Calculations on GdBi3O4Br4 (P4mm) with r²SCAN+rVV10 yield a ⟨μ_spin(Gd)⟩ including induced moments of 7 Bohr magnetons.